[DFT (r2SCAN)] K₃SiF₇ (P4/mbm, #127): high-frequency dielectric constant = 1.93, ionic dielectric constant = 5.56, refractive index n = 1.39, refractive index anisotropy (Δn) = 0.007, reflectance R (hν < E_g) = 0.027, α_el = 9.09 Å³ per formula unit
[DFT (r2SCAN)] titanium monosilicide (Cmcm, #63): square root of the a-axis mean-square displacement of Ti at 298 K = 0.062 Å, square root of the b-axis mean-square displacement of Ti at 298 K = 0.060 Å, rms vibrational amplitude of titanium in the c direction at 298 K = 0.063 Å, square root of the a-axis mean-square displacement of Si at 298 K = 0.067 Å, square root of the b-axis mean-square displacement of Si at 298 K = 0.064 Å, rms vibrational amplitude of silicon in the c direction at 298 K = 0.060 Å